compound & symmetry & system & functional & remark & result & expt. \\
\hline
As2 O1 Si2 & Cmc21 & under biaxial strain of -2.25% in the (100) plane & PBEsol & - & hole effective mass mh* harmonically averaged over directions 0.536 m0; strain energy Es 3.668 meV atom⁻¹; mean in-plane stress σ∥ (positive = tensile) -1.282 GPa & - \\
antimony trisulfide & R-3m & under biaxial strain of +0.75% in the (0001) plane & PBEsol+D3(BJ) & doubtful: the gap is so narrow that the bands may be crossed or inverted & calculated energy gap 0.10 eV & unstrained Sb2S3 (Pnma): band gap = 1.62 eV \\
As2 Cu3 I2 Ta1 & Cm & - & PBE & doubtful: it includes the strain energy of another functional's geometry & energy relative to the Cmm2 ordering 59.36 meV atom⁻¹ & - \\
In2 O2 Te1 & I4/mmm & - & vdW-DF-cx & - & calculated energy gap 0.00 eV & - \\
Ge1 N4 Si2 & P1 & uniaxial strain ε = +0.5% along [010] & r²SCAN & - & strain energy Es 0.269 meV atom⁻¹; uniaxial stress (+ tensile, − compressive) 1.564 GPa & - \\
antiperovskite Ca3PbO & Pm-3m & - & HSE06 & - & calculated min. direct gap 0.389 eV & - \\
orthorhombic germanium monosulfide & - & uniaxial strain ε = +1% along [001] & rev-vdW-DF2 & - & CBM effective mass 0.27 m0 & - \\
Cs2 F6 Ni1 Tl1 & Fm-3m & - & PET-OMat-S (machine-learned potential) & - & min. optical phonon freq. at Γ (imag. as negative) 66.17 cm^-1 & - \\